Calculated properties

ThRhAs (F-43m) by r2SCAN => bulk elastic modulus 129 GPa
CsNa2Sb (Fm-3m) by LDA => heat of formation -0.5 eV/atom
orthorhombic CaYAu2Ga4 (Amm2) by LDA+SOC => electronic DOS in a window of about ±0.2 eV centered on the Fermi energy 0.255 states/eV per atom
MoIr7 (P-6m2) by PBEsol => mean atomic volume 14 Å³/atom
trigonal Cs2CeBr6 (P-3m1) by PBEsol => mean atomic volume 36 Å³/atom
famatinite Cu3SbS4 (I-42m), +1.6% uniaxial strain along [110] by PET-MAD-S 1.6 (machine-learned potential) => elastic strain energy 1.173 meV/atom, tension-positive uniaxial stress 1.227 GPa
tetragonal ordered Cd0.25Hg0.5Zn0.25Te (I-4) by r2SCAN => mean atomic volume 34 Å³/atom
orthorhombic Ag2SiS3 (Cmc21) by r2SCAN => heat of formation -0.5 eV/atom